Computed values

With PBEsol+D3(BJ), we obtain for Sn substituting for Ga (site 1 of 4) in Ga4PSb3 (R3m) (1 in 16) a DOS within ~0.4 eV of E$_{F}$ of 0.147 states/eV per atom.
With r²SCANh, we obtain for Ga substituting for In in In2Al3Sb5 (Cm) (1 in 6) a calculated widest band gap in the vicinity of the Fermi level of 1.434 eV and a calculated energy separation between the highest filled and lowest empty states of 1.434 eV.
Calculations on a neutral Zn vacancy (site 7 of 7) in CdZn$_{7}$S$_{6}$Se$_{2}$ (P1) (pure-element reservoirs, 32-atom supercell) with AM05 (remark: doubtful: it includes the strain energy of another functional's geometry) yield a formation energy E$_{f}$ of 3.74 eV.
With optB88-vdW, we obtain for the (100) surface of TaGa2Al (I4/mmm) (15.2 Å film) a DOS within ~0.2 eV of E$_{F}$ of 0.371 states/eV per atom.